Relaxed structures from a DFT study of C on As's site next to interstitial H in AlAs (F-43m)

They can include metastable forms, forms that only their symmetry keeps from distorting, and reference structures, such as a clean host or a free molecule. Many lattices were held, and may come from another functional. Learned potentials proposed many of the starting structures, and made any amorphous part.

A supercell with the defect (108 Al, 107 As, 1 C and 1 H atoms), relaxed in r2SCAN:
217
Lattice="0 0 17.0359 0 17.0361 0 -17.0361 0 0" pbc="T T T"
Al -11.35 -0.001 0.001
Al -5.654 0 0
Al -8.509 2.838 0.002
Al -2.859 2.836 0.035
Al -5.678 5.675 0.003
Al -0.001 5.686 0.001
Al -14.198 8.526 0.002
Al -8.512 8.524 0.002
Al -2.837 8.525 0.006
Al -11.361 11.358 0.004
Al -5.66 11.376 0.009
Al 0.001 11.382 0
Al -14.2 14.177 0.036
Al -8.511 14.199 0.006
Al -2.688 14.347 0.29
H -0.959 16.071 0.965
As -4.179 1.328 1.447
As -9.935 1.419 1.42
As -15.579 1.455 1.446
As -7.072 4.233 1.426
As -12.766 4.27 1.424
As -1.419 4.263 1.419
As -15.617 7.101 1.419
As -9.934 7.102 1.423
As -4.259 7.099 1.419
As -7.091 9.945 1.42
As -1.421 9.947 1.421
As -12.803 9.964 1.426
As -9.937 12.777 1.419
As -4.244 12.792 1.433
As -15.708 12.857 1.446
As -12.773 15.617 1.419
As -7.089 15.615 1.421
C -1.613 15.421 1.615
Al -0.29 14.346 2.69
Al -2.688 16.746 2.689
Al -11.355 2.833 2.84
Al -5.628 2.787 2.83
Al -14.203 5.68 2.84
Al -8.506 5.666 2.836
Al -2.842 5.68 2.842
Al -11.37 8.529 2.836
Al -5.681 8.516 2.841
Al -0.006 8.525 2.837
Al -14.248 11.407 2.829
Al -8.519 11.355 2.841
Al -11.355 14.193 2.843
Al -8.511 17.03 2.837
Al -0.035 2.835 2.858
Al -2.855 11.356 2.854
Al -5.68 14.181 2.855
Al -14.2 17 2.859
As -1.446 1.328 4.179
As -1.434 12.791 4.244
As -15.708 15.59 4.179
As -4.244 15.603 4.244
As -12.783 1.415 4.256
As -7.091 1.415 4.255
As -4.254 4.249 4.254
As -15.621 4.253 4.256
As -9.937 4.256 4.257
As -12.78 7.099 4.257
As -7.099 7.094 4.259
As -1.419 7.099 4.259
As -15.621 9.945 4.255
As -9.942 9.937 4.259
As -4.266 9.929 4.265
As -12.787 12.782 4.254
As -7.107 12.77 4.266
As -9.937 15.617 4.259
Al -2.829 2.788 5.628
Al -14.248 14.207 5.629
Al 0.001 0 5.654
Al -14.2 2.836 5.68
Al -8.512 2.835 5.674
Al -11.357 5.679 5.676
Al -5.675 5.671 5.675
Al -0.003 5.675 5.678
Al -14.201 8.524 5.674
Al -8.52 8.516 5.678
Al -2.84 8.516 5.681
Al -11.364 11.36 5.675
Al -5.682 11.353 5.683
Al -0.009 11.376 5.66
Al -8.519 14.195 5.681
Al -2.855 14.182 5.68
Al -11.361 17.032 5.678
Al -5.66 17.027 5.66
As -15.621 1.416 7.093
As -9.937 1.418 7.095
As -4.255 1.415 7.091
As -1.426 4.233 7.071
As -12.777 4.259 7.095
As -7.098 4.257 7.097
As -15.619 7.099 7.095
As -9.939 7.097 7.098
As -4.259 7.094 7.099
As -12.78 9.939 7.097
As -7.102 9.935 7.101
As -1.42 9.945 7.091
As -15.621 12.781 7.091
As -9.942 12.777 7.099
As -4.266 12.77 7.107
As -12.803 15.61 7.072
As -7.091 15.616 7.091
As -1.421 15.615 7.089
Al -11.355 2.839 8.514
Al -5.673 2.835 8.512
Al -0.002 2.838 8.51
Al -14.196 5.681 8.514
Al -8.516 5.678 8.516
Al -2.835 5.666 8.506
Al -11.358 8.519 8.516
Al -5.677 8.516 8.52
Al -0.002 8.524 8.512
Al -14.201 11.362 8.512
Al -8.52 11.358 8.52
Al -2.84 11.355 8.52
Al -11.37 14.2 8.507
Al -5.681 14.195 8.52
Al -0.006 14.199 8.511
Al -14.198 17.034 8.51
Al -8.512 17.034 8.512
Al -2.837 17.03 8.511
As -12.776 1.418 9.932
As -7.095 1.418 9.936
As -1.42 1.419 9.934
As -15.618 4.26 9.932
As -9.937 4.259 9.937
As -4.257 4.256 9.937
As -12.777 7.099 9.936
As -7.098 7.097 9.939
As -1.423 7.102 9.934
As -15.619 9.941 9.936
As -9.939 9.938 9.939
As -4.259 9.937 9.942
As -12.78 12.779 9.937
As -7.099 12.777 9.942
As -1.419 12.777 9.937
As -15.617 15.616 9.935
As -9.934 15.613 9.934
As -4.259 15.617 9.937
Al -11.348 0.003 11.348
Al -14.191 2.845 11.347
Al -17.032 5.688 11.348
Al -0.001 -0.001 11.35
Al -8.514 2.839 11.355
Al -2.839 2.833 11.355
Al -11.355 5.681 11.355
Al -5.676 5.679 11.357
Al -14.196 8.522 11.355
Al -8.516 8.519 11.358
Al -2.835 8.529 11.37
Al -11.357 11.36 11.357
Al -5.675 11.36 11.365
Al -0.003 11.358 11.361
Al -14.203 14.196 11.356
Al -8.506 14.2 11.37
Al -2.842 14.194 11.356
Al -5.678 17.032 11.361
As -15.613 1.423 12.769
As -9.932 1.418 12.776
As -4.256 1.416 12.783
As -12.775 4.261 12.775
As -7.095 4.259 12.777
As -1.424 4.27 12.766
As -15.618 7.104 12.776
As -9.937 7.099 12.777
As -4.257 7.099 12.78
As -12.777 9.941 12.777
As -7.098 9.939 12.779
As -1.426 9.964 12.803
As -15.621 12.78 12.783
As -9.937 12.779 12.78
As -4.254 12.782 12.787
As -12.766 15.612 12.766
As -7.072 15.61 12.803
As -1.419 15.617 12.773
Al -14.164 0.016 14.164
Al -11.347 2.845 14.191
Al -5.68 2.836 14.2
Al -17.02 2.872 14.164
Al -14.191 5.688 14.191
Al -8.514 5.681 14.196
Al -2.839 5.681 14.203
Al -11.355 8.522 14.196
Al -5.673 8.524 14.201
Al -0.002 8.526 14.198
Al -14.2 11.356 14.2
Al -8.512 11.362 14.201
Al -2.829 11.408 14.248
Al -11.355 14.196 14.203
Al -5.628 14.206 14.248
Al -0.035 14.178 14.2
Al -8.509 17.034 14.198
Al -2.859 17.001 14.2
As -12.769 1.423 15.613
As -7.093 1.415 15.62
As -1.448 1.457 15.579
As -15.613 4.267 15.613
As -9.932 4.26 15.617
As -4.256 4.253 15.62
As -12.776 7.104 15.617
As -7.095 7.099 15.618
As -1.42 7.101 15.617
As -15.621 9.943 15.62
As -9.937 9.941 15.618
As -4.255 9.945 15.621
As -12.783 12.78 15.621
As -7.092 12.781 15.621
As -15.579 15.59 15.58
As -9.935 15.616 15.617
As -1.446 12.857 15.708
As -4.179 15.589 15.708
Al -16.769 0.268 16.767
Al -14.164 2.872 17.02
Al -11.348 5.688 17.032
